Computed values

hexagonal ZrFeSb in #186 by LDA (remark: doubtful: it includes the strain energy of another functional's geometry) => ΔH_f -0.48 eV per atom
TiSn3S8 in P-3m1, Br substituting for S (site 3 of 4), 1 in 24 by LDA (remark: doubtful) => total spin magnetic moment of the cell 0.016 μ_B, largest on-site spin moment 0.001 μ_B
tetragonal Zr₄NiZn₃ in #123, (110) facet, 11.5 Å thick film by SCAN+rVV10 => density of states within about 0.2 eV of the Fermi energy 0.964 states/eV per atom
tetragonal FePd₂Ni₅ in #139 by PBEsol => density of states within about 0.4 eV of the Fermi energy 1.081 states/eV per atom, electron spin polarization in an energy window around E_F -44.29 %, largest on-site spin moment 2.866 μ_B
tetragonal TiPd₂Zn in #139, Cd_Zn, Cd doping level: 11.1% by r2SCAN => cell length a 3.971 Å, unit-cell parameter c 7.454 Å, ⟨d⟩ from the doped site to its 12 NNs 2.799 Å, relative change in volume per atom 1.100 %
alpha-Ti in P63/mmc, Pd substituting for Ti, 1 in 36 by r2SCAN => cell length a 2.925 Å, unit-cell parameter c 4.643 Å, ⟨d⟩ from the doped site to its 12 NNs 2.889 Å, relative change in volume per atom -0.651 %
rhombohedral Li₂SiTeO₆ in #146, neutral V_Si, 70 atoms/cell by r2SCAN => mean outward displacement of first-shell atoms from the defect site 0.298 Å, largest atomic shift in the host crystal 0.405 Å
rhombohedral InAu₂Sb in #166, (112̄0) facet, 10.4 Å thick film by r2SCAN+SOC (remark: doubtful: it includes the strain energy of another functional's geometry) => γ_surf 0.67 J/m2